Simulation summary

DFT (PBEsol) gives Ba2SrLu4O9 (barium strontium lutetium oxide) (R3) a hole effective mass m_h* harmonically averaged over directions of 1.088 m_0 and an alloy formation enthalpy from the R3 parent compounds Ba3Lu4O9 and Sr3Lu4O9 of -9.538 meV atom⁻¹.
mBEEF predicts that LiTi3O6 (R3) has an electronic density of states near the Fermi level (within about 0.4 eV) of 0.361 states/eV per atom, an electron spin polarization in an energy window around E_F of 48.67 % and a maximum local spin moment of 0.417 μB.
PBEsol+DMFT gives NiTeO (P4/nmm) a maximum long-time d-shell magnetic moment in the paramagnetic phase of 1.764 μB and a largest instantaneous d-electron local moment of 1.850 μB.
r2SCAN meta-GGA predicts that the (10-10) surface of Ta2Ni3Zn (P63/mmc) (12.6 Å film) has a workfunction of 4.42 eV.
r²SCAN+SOC gives a (10-10)-oriented surface of CaPb2Te3 (calcium lead telluride) (P-3m1) (d_slab = 11.8 Å) a calculated band gap of 0.73 eV.
DFT-LDA gives a neutral N interstitial in CaAu2 (Imma) (24-atom cell, Ca-rich) (remark: doubtful: it includes the strain energy of another functional's geometry) an E_form of 0.43 eV.
r2SCAN meta-GGA gives TaNi7 intermetallic (Fm-3m) a maximum local spin moment of 0.967 μB.
LDA+SOC predicts that a (100) film of Mn3Ga2Al2 (about 8 Å thick (on the ordered crystal's own axes), with Sn for the outermost Al) has a workfunction of 4.72 eV.